Computed values

The (100) surface of Ba3Pd2Ga2 (Immm) (10.9 Å film) was studied in PET-MAD-S 1.6 (machine-learned potential), where its surface energy per unit area equals 0.7 J m⁻².
trigonal Al9Ga12Ge2P19 (P3, No. 143) (distant dopant pair) was studied in DFT (r2SCAN) (remark: doubtful), where its binding energy Eb of the defect pair (negative for attraction) equals -0.127 eV.